a-InGaZnO₄ (cooling rate 3 K/ps), O atom (bonded to 1 Ga and 3 Zn; 3.16 Å from the defect) at interstitial H (charge -1; as a hydroxyl; nearest metals Zn at 2.5 Å, Ga at 2.7 Å, Ga at 2.8 Å, Zn at 2.8 Å and In at 2.9 Å) by LAK on r2SCAN geometries (remark: such values missed their lab check; a learned potential made the glass; metals trap two of the electrons, and in HSE06 such forms are almost never as stable as charge +1) → ¹⁷O QCC (C_Q) 2.48 MHz